DFT results

MgScHfTiO$_{6}$ (space group R3, no. 146) was studied in the RPA on formation and cohesion (on r2SCAN's orbitals) (remark: from hcp Ti), where its E$_{f}$ (RPA) equals -3.42 eV atom⁻¹.